DFT results

Task: estimate the r²SCAN result for tetragonal Pb2IrO4 (P4/mmm) (remark: doubtful: a missing or small moment may come from starting with too little spin, or none).
Answer: calculated bandgap 0.00 eV

Task: estimate the LDA result for orthorhombic ordered Li4Sn0.5Si0.5O4 (Amm2).
Answer: calculated bandgap 3.38 eV

Task: estimate the LDA result for C2H7NS (Cc) (at 3 GPa).
Answer: calculated bandgap 3.62 eV

Task: estimate the PBEsol0 result for LiCu7O4 (C2/m).
Answer: calculated bandgap 3.07 eV

Task: estimate the HSE12s result for cubic TiRuRhAl (F-43m).
Answer: calculated bandgap 0.53 eV

Task: estimate the AM05 result for rhombohedral Ni2PdIn4 (R-3m).
Answer: calculated bandgap 0.00 eV

Task: estimate the HSE06 result for Ti2Ni (I4/mcm).
Answer: calculated bandgap 0.00 eV

Experimentally, ScB12 (phase not stated) has a band gap of 0 eV (a metal, no gap).
Task: estimate the HISS result for cubic ScB12 (scandium dodecaboride) (Fm-3m).
Answer: calculated bandgap 0.00 eV

Q: What does BEEF-vdW give for Ba2ScFeO6 (P4/mmm) (spins up-up-down)?
A: The calculated bandgap is 0.00 eV.

Task: estimate the r²SCAN result for Rh2CoRuAl4 (R-3m).
Answer: calculated bandgap 0.00 eV

Q: What does PBEsol give for tetragonal Tl5AgO2Te (P4/mmm)?
A: The calculated bandgap is 0.00 eV.

Task: estimate the SCAN+rVV10 result for rhombohedral In6AlAs6P (R3m).
Answer: calculated bandgap 0.20 eV

Q: What does r²SCAN give for PtPdV6Si4 (Pm) (-3% uniaxial strain along [010], other dimensions held)?
A: The calculated bandgap is 0.00 eV.

Q: What does M05-2X give for rhombohedral SrGeF6 (strontium hexafluorogermanate) (R-3)?
A: The calculated bandgap is 12.82 eV.

Task: estimate the PBEsol result for hexagonal YHf3N4 (P63/mmc).
Answer: calculated bandgap 0.00 eV

Q: What does HSE06 give for MgSc2HfO (P4/mmm)?
A: The calculated bandgap is 0.00 eV.

Q: What does HSE06 give for orthorhombic NbCu2CoAl2 (Pmma) (+2% [010] uniaxial strain)?
A: The calculated bandgap is 0.00 eV.

Task: estimate the SOGGA result for hexagonal W3Co2Al3 (P-62m) (+1.2% biaxial strain parallel to (11-20)).
Answer: calculated bandgap 0.00 eV

Task: estimate the r²SCAN result for orthorhombic Ag2BiAsSe4 (Imma) (pressurized to 1 GPa).
Answer: calculated bandgap 0.00 eV

Task: estimate the r²SCAN result for tetragonal Zr2ScFe2Cu (I4mm) (+1.2% biaxial strain parallel to (110)).
Answer: calculated bandgap 0.00 eV

Q: What does PBEsol give for orthorhombic ordered Hf0.5Ti0.5TaSi2 (Pmmm) (cell parameters taken from HfTiV2Si4)?
A: The calculated bandgap is 0.00 eV.

Task: estimate the LDA result for tetragonal FePt6Ni (P4/mmm) (+2% biaxial strain parallel to (001)).
Answer: calculated bandgap 0.00 eV

Q: What does MN12-SX give for monoclinic C2N4O4Te3 (C2/c) (pressurized to 6 GPa)?
A: The calculated bandgap is 0.57 eV.

Q: What does HSE06 give for rhombohedral BaRa2Al3Si3H3 (R3)?
A: The calculated bandgap is 1.29 eV.